DFT results

| crystal | space group | theory | remark | result |
|---|---|---|---|---|
| LiZn(111) on top of HfS₂(0001) | - | r²SCAN+rVV10 | this method failed a lab check: work of separation | work of separation 0.863 J/m² |
| Nb(110) on top of Cd₂GeAs₄(001), lattice match 3 | - | r²SCAN+rVV10 | this method failed a lab check: work of separation | work of separation 2.42 J/m² |
| F-43m AlAs(110) on P31c Si3N4(10-10) | - | r²SCAN+rVV10 | - | work of separation 1.68 J/m²; shortest distance across 1.91 Å; interface dipole 1.60 eV |
| P42/mnm GeO2(100) on R3c LiNbO3(11-20) | - | r²SCAN+rVV10 | - | work of separation 2.41 J/m²; shortest distance across 1.81 Å; interface dipole 2.24 eV |
| TiAl(001)/Bi₂MgO₆(100), lattice match 3 | - | r²SCAN+rVV10 with HSE06 band edges | this method failed a lab check: a barrier's change between two metals on one substrate | electron barrier -1.21 eV; hole barrier 2.28 eV |
| NiB(010) on top of SrSe(100) | - | r²SCAN+rVV10 | - | shortest distance across 2.64 Å; interface dipole 1.74 eV |
| In in the Cu matrix (T = 750 K) | - | r2SCAN meta-GGA | - | free energy of segregation to grain boundaries -0.545 eV; segregation energy at the deepest site -0.925 eV; volume added per dissolved atom 9.81 Å³ |
| ZrNI in bilayer form | - | r²SCAN+rVV10 | this method failed a lab check: normal stiffness | normal stiffness 37.1 GPa/nm |
| RbLuS₂(101̄4)/KZnF₃(110) junction | - | r²SCAN+rVV10 with HSE06 band edges | - | valence offset (film less substrate) 4.15 eV; conduction offset (film less substrate) 1.00 eV |
| SrPd₅(101̄0) on top of La₂Si₂O₇(001) | - | r²SCAN+rVV10 | - | shortest distance across 2.29 Å; interface dipole 0.117 eV |
| P4/mmm CoPt(101) on Fm-3m Na2Te(111) | - | r²SCAN+rVV10 | this method failed a lab check: work of separation | work of separation 0.654 J/m² |
| tetragonal MoO₂(100) on top of Sb(0001), lattice match 2 | - | r²SCAN+rVV10 | - | work of separation 0.277 J/m²; shortest distance across 3.01 Å; contact potential 1.17 eV |
| RhSi(111) on top of NiBr₂(0001) | - | r²SCAN+rVV10 | this method failed a lab check: work of separation | work of separation 1.06 J/m² |
| Fm-3m SrS(100) on Pm-3m RbGeI3(100) | - | r²SCAN+rVV10 with HSE06 band edges | - | valence offset (film less substrate) -2.02 eV; conduction offset (film less substrate) 1.04 eV |
| SrTl(100) on top of BaZnOS(010) | - | r²SCAN+rVV10 | this method failed a lab check: work of separation | work of separation 0.669 J/m² |
| ScAlN₂(010) [wurtzite (10-10)]/Ca₂ZnN₂(001) junction | - | r²SCAN+rVV10 with HSE06 band edges | - | valence offset (film less substrate) -0.914 eV; conduction offset (film less substrate) 1.70 eV |
| Pbam Ca2SnO4(010) on Cmc21 BaZnF4(010) | - | r²SCAN+rVV10 with HSE06 band edges | - | valence offset (film less substrate) 2.39 eV; conduction offset (film less substrate) -0.299 eV |
| ZrRh₃(110) on top of orthorhombic SrZrO₃(010) | - | r²SCAN+rVV10 | this method failed a lab check: work of separation | work of separation 2.08 J/m² |
| Hf(101̄0)/Cu₂CdSiSe₄(110) | - | r²SCAN+rVV10 with HSE06 band edges | this method failed a lab check: a barrier's change between two metals on one substrate | electron barrier 0.602 eV; hole barrier 0.972 eV |
| InAs/InAsP (P fraction 0.3125) on InAs₀.₆₈₇₅P₀.₃₁₂₅(001) | - | HSE06+SOC | - | electron barrier from the first layer into the second 0.141 eV; hole barrier from the first layer into the second 0.153 eV; calculated first layer's gap 0.310 eV; calculated second layer's gap 0.605 eV |
| RbCl(100)/AgScSe₂(101̄0) junction | - | r²SCAN+rVV10 with HSE06 band edges | - | valence offset (film less substrate) -2.49 eV; conduction offset (film less substrate) 2.45 eV |
| P-6m2 LiPd(10-10) on Ibam Ba2ZnAs2(010), fit 3 | - | r²SCAN+rVV10 | - | shortest distance across 2.56 Å; interface dipole 2.34 eV |
| Ag(110) on top of Hf₅Al₃N(101̄0) | - | r²SCAN+rVV10 | - | work of separation 2.58 J/m²; shortest distance across 2.51 Å; contact potential -0.468 eV |
| ZnIn₂SnO₆ | R3 | the Wannier-Mott model (on r²SCAN's masses and permittivity) | by the Wannier-Mott model | calculated binding energy of the exciton that the optical gap counts 0.13 eV |
| LiAlGe(110)/cubic LaAlO₃(110) junction | - | r²SCAN+rVV10 with HSE06 band edges | - | valence offset (film less substrate) 3.93 eV; conduction offset (film less substrate) -0.610 eV |
| hexagonal Co(0001)/Mg₃Sb₂(011̄1), lattice match 2 | - | r²SCAN+rVV10 with HSE06 band edges | this method failed a lab check: a barrier's change between two metals on one substrate | electron barrier 0.436 eV; hole barrier 0.0820 eV |
| ZrGe₂(021) on top of cubic TaN(100) | - | r²SCAN+rVV10 | - | work of separation 1.65 J/m²; shortest distance across 2.53 Å; contact potential 1.63 eV |
| ZnSe(110)/TiO₂(112) [I4₁/amd] junction | - | r²SCAN+rVV10 with HSE06 band edges | - | valence offset (film less substrate) 2.91 eV; conduction offset (film less substrate) 1.66 eV |
| AgTcO₄(001)/Sb₂Te₃(0001) junction | - | r²SCAN+rVV10 with HSE06 band edges | - | valence offset (film less substrate) -2.27 eV; conduction offset (film less substrate) 0.0388 eV |
| MoN(112̄0) on top of LiNbO₂(0001) | - | r²SCAN+rVV10 | - | shortest distance across 2.14 Å; interface dipole 2.72 eV |
| Na(110) on top of Nb₅B₆(010) | - | r²SCAN+rVV10 | - | work of separation 1.27 J/m²; shortest distance across 3.32 Å; contact potential -1.12 eV |
| Pnma Sr2Si(001) on P63mc ZnO(11-20), fit 2 | - | r²SCAN+rVV10 with HSE06 band edges | - | valence offset (film less substrate) 2.51 eV; conduction offset (film less substrate) 0.778 eV |